Calculated properties

Calculations on AlN (zinc blende, compensating vacancies: 2.08% of cation sites, 2.08% of N sites) (no applied stress or strain, modeled with an Al₄₇N₄₇ cell) with r2SCAN+rVV10 yield an effective coordination number of Al of 3.9, an average bond length of Al of 1.885 angstrom, an effective coordination number of N of 3.9 and an average bond length of N of 1.885 angstrom.

With ωB97X-D3(BJ), we obtain for gaseous SbHF2⁺ (doublet, rearranged, cation of: difluorohydridoantimony) a minimum Hirshfeld spin population on any F atom of 0.02 and a highest Hirshfeld spin population among the fluorine atoms of 0.06.

Calculations on aqueous Si-N bond rupture in the Si(OSiH₃)₃-NHSiH₃ cluster model of Si oxynitride with HF and H₃O⁺ as co-reactants (explicit solvation by 3 extra waters, 1 molar etchant in preassociated form, associative channel) with ωB97M-V/C-PCM//B3LYP-D4 (remark: this method missed its lab check) yield a relative Gibbs energy of the pre-reactive complex (25 °C, separated reactants as zero) of 19.7 kJ mol⁻¹, a Gibbs free energy of the first transition state (Si-F bond formation and 2 H transfers) relative to the separated reactants at 25 °C of 32.3 kJ mol⁻¹, a relative Gibbs energy of the intermediate adduct (25 °C, separated reactants taken as zero) of -1.5 kJ mol⁻¹, a Gibbs energy at 25 °C of the second transition state, where the silicon–nitrogen bond breaks, referenced to infinitely separated reactants of 10.2 kJ mol⁻¹ and a relative Gibbs energy of the post-reaction complex (25 °C, separated reactants as zero) of -50.4 kJ mol⁻¹.

Calculations on Sc-substituted polar orthorhombic HfO₂ with Sc on 6.25% of cation sites, having compensating vacancies on 1.56% and uncompensated vacancies on 3.12% of its O sites (zero external stress, one Hf₃₀Sc₂O₆₁ SQS supercell, one domain, index 1 for the long axis and 3 for the polar axis, pointing along P relative to fluorite) with r2SCAN+rVV10 (remark: not checked against measurements) yield a second-order elastic constant C44 of 89 GPa, a second-order elastic constant C55 of 89 GPa and a second-order elastic constant C66 of 124 GPa.

Calculations on a substitutional lithium impurity at the aluminum site in zincblende AlAs in F4̄3m (charge state -2, free-carrier scattering neglected) with HSE06 (partly with r2SCAN force constants) + T-matrix and Boltzmann transport (remark: the same calculation in r2SCAN missed its lab check on dopants that give free carriers; the defect's scattering is probably a little low; the change in the bonds probably reaches beyond the atoms calculated) yield a κ_lat(300 K) at a defect concentration of 1×10¹⁷ cm⁻³ of 99.8 W/(m K), a kL (300 K, defect conc. 1e18 cm⁻³) of 97.2 W/(m K), a phononic thermal conductivity at 300 K with 1 × 10¹⁹ defects per cubic centimetre of 79.4 W/(m K), a kph (300 K, defect conc. 1e20 cm⁻³) of 38.9 W/(m K) and a 300 K lattice thermal conductivity at a defect density of 1E21 cm-3 of 14.3 W/(m K).

With CCSD(T)//PBE0-D3(BJ), we obtain for the gas-phase reaction CH2CHCHCHCCH → CHCCHCHCCH + H2 (remark: not checked against measurements) an enthalpy of reaction at 298 K of 182.2 kJ mol⁻¹.

Calculations on peracetic acid (PAA) oxidation of the Si–Si bond of the Si model cluster Si(SiH₃)₂F–SiH₃ in aqueous solution (3 more waters included explicitly, 1 mol dm⁻³ etchant, oxidation proceeds stepwise) with LC-ωPBE-D3(BJ)/SMD//B3LYP-D4 (remark: this method missed its lab check; in ωB97M-V/SMD it lies below a neighboring minimum, so is no barrier from that side) yield a Gibbs free energy of the first transition state (Si-O bond formation and 2 H transfers) relative to the separated reactants at 25 °C of 43.8 kJ mol⁻¹.

Calculations on the band of the N-H stretch of weakly hydrogen-bonded NH bonded to two Si (9 modes per cell) on β-Si3N4(0001) with 6.0 Cl and 6.0 NH per nm² (cell area 1.5 nm²) with PBEsol (remark: not checked against measurements) yield an IR intensity per cell from the dynamic dipole normal to the surface of 99 km/mol.

With HSE06 ΔSCF on r2SCAN geometries, we obtain for a Ga atom (with a share of the trapped electrons; neighbours O at 1.91 and 1.98 Å; nearest metal Zn at 2.57 Å; 2.39 Å from the defect) at an O vacancy holding one H (charge -1; as H on metal; the missing O was bonded to 3 In and 1 Ga; nearest metals In at 2.1 Å, In at 2.3 Å, Ga at 2.4 Å, In at 2.6 Å and Ga at 3.7 Å) in amorphous InGaZnO4 (remark: not checked against measurements; a learned potential made the glass; metals trap two of the electrons, and in HSE06 such forms are almost never as stable as charge +1; without the cell's charged background, about 0.2 eV higher per unit of positive charge) a core-electron binding energy shift ΔCEBE of Ga 2p from the Ga mean in the defect-free film of -0.05 eV.

With HSE06 on r2SCAN+rVV10 geometries, we obtain for anatase TiO2 with 1 Si for Ti in 8 formula units ((001) film at 0% biaxial strain, space group P-42m) (remark: not checked against measurements) a computed band gap of 3.34 eV.

With r2SCAN+rVV10, we obtain for oxygen-deficient antipolar Pbca Hf₀.₅Zr₀.₅O₂ with cation fractions of 12.5% La and 6.25% Ge compensated by vacancies at 3.12% of the oxygen positions (fully relaxed, single Hf₁₃Zr₁₃La₄Ge₂O₆₂ SQS) (remark: not checked against measurements) a computed band gap (counting any defect levels) of 4.15 eV.

With ωB97M-V//ωB97X-D3(BJ), we obtain for the electron-induced ion-pair dissociation of gaseous Rh(CO)₂(NO) into CO⁺ and Rh(CO)(NO)⁻ (remark: not checked against measurements; spin-contaminated) a reaction threshold energy from thermochemistry at 0 K of 14.12 eV.

With DD-r2SCAN, we obtain for Fe on Ge's site in diamond-cubic Ge in Fd-3m (net spin 5 μB at charge -1 and 4 μB at charge -2) (remark: such values missed their lab check) a lattice relaxation energy in charge state -1, starting from the relaxed structure of charge state -2 of 0.05 eV, a Huang-Rhys parameter for charge state -1, from the relaxed geometry of charge state -2 of 2.4, an effective vibrational energy ħΩ of the charge -1 state along the -1/-2 configuration coordinate of 19 meV, a lattice relaxation energy in charge state -2, starting from the relaxed structure of charge state -1 of 0.05 eV, a Huang-Rhys parameter for charge state -2, from the relaxed geometry of charge state -1 of 2.4 and an effective vibrational energy ħΩ of the charge -2 state along the -1/-2 configuration coordinate of 19 meV.

With ωB97M-V/SMD//B3LYP-D4, we obtain for HO₂⁻-driven oxidation in aqueous medium of the Ge–Si bond in a cluster mimicking SiGe beneath a native oxide film (Ge(OSiH₃)₃-SiH₃) (3 more waters included explicitly, 1 mol dm⁻³ etchant, oxidation proceeds stepwise) (remark: this method missed its lab check) an electronic energy of the fourth transition state relative to the separated reactants (Ge-O forms and O-O breaks) of -89.6 kJ/mol and a ΔEel(separated reactants → product complex) of -559.8 kJ mol⁻¹.

With r2SCAN on HSE06 geometries, we obtain for interstitial germanium in zincblende SiGe in F4̄3m (an ordered alloy, charge +1, spin 1/2, about Cs symmetry, nucleus: Si with 4 Ge at 2.42 to 2.44 Å, 2.84 Å from the atom with the most spin) (remark: this charge is never the stable one) a ∫(ρ↑ − ρ↓) dV over the atom's Voronoi cell of 0.010 electrons.

Calculations on an O atom (bonded to 1 In and 2 Ga; 2.52 Å from the defect) at an O vacancy holding two H (charge 0; as two H on metals; the missing O was bonded to 2 In and 2 Ga; nearest metals Ga at 1.7 Å, Ga at 2.2 Å, In at 2.4 Å, In at 2.4 Å and Zn at 3.6 Å) in amorphous InGaZnO_x (In/Ga/Zn molar ratio 4/2/3) with r2SCAN (remark: such values missed their lab check; a learned potential made the glass; the sign means little, as η is near 1) yield a ¹⁷O quadrupolar coupling constant C_Q of 4.28 MHz and a ηQ of 0.93.

Calculations on LaCoGe₃ in I4mm (after r2SCAN structural relaxation) with PBEsol + Boltzmann transport with a constant mean free path (remark: the same calculation in r2SCAN missed its lab check) yield an initial slope dρ_H/dB of the ordinary Hall resistivity for B ∥ a at 295 K (negative if electron-like) of 0.879 ×10⁻¹⁰ m³/C, an ordinary weak-field Hall coefficient at 295 K with the field along the c axis (negative for electron-like carriers) of 2.15 ×10⁻¹⁰ m³/C and an orientation-averaged normal Hall coefficient at 295 K (low field, negative for n-type conduction) of 1.30 ×10⁻¹⁰ m³/C.

With r2SCAN with semicore states, we obtain for an In atom (bonded to 6 O at 2.09 to 2.31 Å) in amorphous InGaZnO_x (In/Ga/Zn molar ratio 3/1/1) (sample 4, generated by quenching, no defect introduced) (remark: such values missed their lab check, which had only other elements; a learned potential made the glass; the sign means little, as η is near 1) a ¹¹⁵In C_Q of 202 MHz.

With PBEsol on HSE06 geometries, we obtain for the hydrogen interstitial paired with a substitutional chlorine impurity at the carbon site in 4H-SiC (4H polytype, charge -1, spin 1/2, on the hexagonal site of C, about C1 symmetry, nucleus: Cl with 3 Si at 2.15 to 2.47 Å, part of the defect, 2.47 Å from the atom with the most spin) (remark: the isotropic part lacks core polarization; in a test radical the isotropic part was over 25% off the all-electron value) a ³⁵Cl isotropic hyperfine coupling constant of 12.2 MHz and an A_aniso(³⁵Cl) (A∥ = A_iso + 2A_aniso) of 2.48 MHz.

With r2SCAN with half a core hole, we obtain for an O atom (neighbours Ga at 1.87 Å (which has 4 O), In at 2.12 Å (5 O), In at 2.15 Å (5 O)) in amorphous InGaZnO_x (In/Ga/Zn molar ratio 2/2/1) (defect-free, melt-quenched sample 2, broadened by 1 eV, energy scale aligned to the experimental peak of ZnO) (remark: such values missed their lab check; a learned potential made the glass) a photon energy at which the O K-edge absorption cross section first reaches 0.25 Mb of 531.54 eV, an O K-edge XAS intensity-weighted average energy (IWAE, 528–548 eV) of 538.71 eV, an energy position of peak 1 of 4 in the O K-edge X-ray absorption near-edge structure of 534.2 eV, an O K-edge photoabsorption peak location (no. 2 of 4) of 536.3 eV, an energy of the 3rd of 4 peaks in the O K-edge XAS spectrum of 538.7 eV and a photon energy of the 4th of 4 absorption maxima at the oxygen K edge of 544.6 eV.

With ωB97X-D3(BJ), we obtain for gaseous ZnEt2(OMe2) (name: (dimethyl ether)diethylzinc) a Hirshfeld charge q(Zn) of 0.43 e, a Hirshfeld partial charge of each Et group of -0.28 e and a Hirshfeld charge on the dimethyl ether ligand of 0.12 e.

Calculations on interstitial C in monoclinic HfO2 in P21/c (net spin 0 μB at charge 0 and 1 μB at charge -1, in a metastable form at charge 0) with HISS (remark: a lower electronic state was found; one charge is never the lowest (negative U); such values missed their lab check) yield a lattice relaxation energy in charge state 0, starting from the relaxed structure of charge state -1 of 1.63 eV, a Huang-Rhys parameter for charge state 0, from the relaxed geometry of charge state -1 of 45, an effective vibrational energy ħΩ of the charge 0 state along the 0/-1 configuration coordinate of 33 meV, a lattice relaxation energy in charge state -1, starting from the relaxed structure of charge state 0 of 1.53 eV, a Huang-Rhys parameter for charge state -1, from the relaxed geometry of charge state 0 of 39 and an effective vibrational energy ħΩ of the charge -1 state along the 0/-1 configuration coordinate of 35 meV.

With B2GP-PLYP-D3(BJ)//ωB97X-D3(BJ), we obtain for gaseous CuCl(C2Me2) (name: (2-butyne)chlorocopper) (remark: not checked against measurements; the double hybrid and the other functionals disagree) a vertical ionization potential of 9.95 eV and an IE_ad of 9.86 eV.

Calculations on the gas-phase dissociative ionization e⁻ + GaH(OMe) → GaH + OCH3⁺ (rearranged) + 2 e⁻ with r2SCAN-D4//ωB97X-D3(BJ) (remark: not checked against measurements) yield a reaction threshold energy from thermochemistry at 0 K of 9.84 eV.

Calculations on an O atom (bonded to 2 Ga at 1.94 to 2.15 Å, 1 Zn at 1.98 Å and 1 In at 2.21 Å; 2.3 Å from the defect's centre; 4.7 Å into the amorphous InGa3Zn2O8 from the interface) at an O vacancy (charge +2; 4.1 Å into the amorphous InGa3Zn2O8 from the interface) in a stack of a-HfO₂/a-InGa₃Zn₂O₈ stack with HSE06 ΔSCF (remark: atoms' shifts narrowly missed their lab check; one small model of the interface; includes a wider rearrangement of the stack; atoms move off their sites) yield an O 1s core-level shift (CLS) referenced to the same atom in the defect-free cell of 1.07 eV.

With PBE0-D3(BJ)//ωB97X-D3(BJ), we obtain for the gas-phase dissociative ionization e⁻ + W(CO)5(CNMe) → W(CO)5 + CNMe⁺ + 2 e⁻ (CNMe: methyl isocyanide) (remark: not checked against measurements) a reaction threshold energy from thermochemistry at 0 K of 13.46 eV.

Calculations on gaseous InCl3(CO) (name: carbonyltrichloroindium) with r2SCAN-D4//ωB97X-D3(BJ) (remark: not checked against measurements) yield a vertical ionization potential of 10.69 eV, an IE_ad of 10.36 eV and a vertical electron affinity (VEA) of 0.84 eV.

With LAK + Boltzmann transport with a constant mean free path, we obtain for Heusler Ni₂ScAl (after r2SCAN structural relaxation) (remark: not checked against measurements) a three-axis-averaged transverse orbital Δρ/ρ(0) at Bℓ = 100 T nm (ℓ the mean free path) of 0.73 %, a three-axis-averaged transverse orbital Δρ/ρ(0) at Bℓ = 1000 T nm (ℓ the mean free path) of 23 %, a three-axis-averaged longitudinal orbital magnetoresistance at Bλ = 100 T·nm of 0.19 % and a three-axis-averaged longitudinal orbital magnetoresistance at Bλ = 1000 T·nm of 3.9 %.

With optB88-vdW//r2SCAN+rVV10, we obtain for the reaction ZnEt2 → C4H9Zn* + H* (by C-H scission, with the H going to the surface's N; ZnEt2 = diethylzinc) on clean TiN(100) (1.16 nm² supercell) (remark: not checked against measurements; the product is barely a minimum) a ΔE_rxn (separated reactants → adsorbed products) of 0.33 eV.

With HSE06, we obtain for a substitutional bismuth impurity at the silicon site in low quartz (SiO₂) (remark: this method missed its lab check on levels) a zero-phonon line for electron capture in charge state 0 of 4.62 eV, a Franck–Condon relaxation energy on electron trapping by the 0 charge state of 1.38 eV, an average phonon energy for electron capture in charge state 0 of 87 meV, a classical electron capture barrier ΔEb (initial charge 0) of 1.91 eV, a PL peak position for radiative electron capture by the 0 charge state of 3.24 eV and a FWHM at 300 K of the luminescence from electron capture by a centre of charge 0 of 0.84 eV.

With TASK on r2SCAN geometries, we obtain for 4H-SiC (P63mc) doped with 7.6×10²⁰ cm⁻³ B (1.56% of the Si sublattice) (dopants: neutral and periodic, site: hexagonal, neighbors: 4 C, lattice: undoped r2SCAN, site symmetry: 3m, SOC: off) (remark: the same calculation in HSE06 missed its lab check; another form is close in energy, and other methods may prefer it) a computed ΔEg on doping (host-like band edges) of -0.041 eV.

Calculations on Hf(C₂H₅NO₂)(OH)₂(H₂O)₃²⁺ (aq) (distorted pentagonal bipyramidal, singlet, ligand bound by 2 carboxyl O, protonated at amine N; ligand, in any protonation state: glycinate) with ωB97M-V/SMD//B3LYP-D4 with no outer waters yield an intrinsic atomic orbital (IAO) charge of the Hf atom of 1.73 e, an intrinsic atomic orbital charge on the glycinate ligand of 0.42 e, an IAO group charge averaged over the hydroxide ligands of -0.40 e, a ⟨q_IAO⟩ of the H₂O ligands of 0.22 e and a charge of the most positive hydrogen atom in the intrinsic atomic orbital basis of 0.449 e.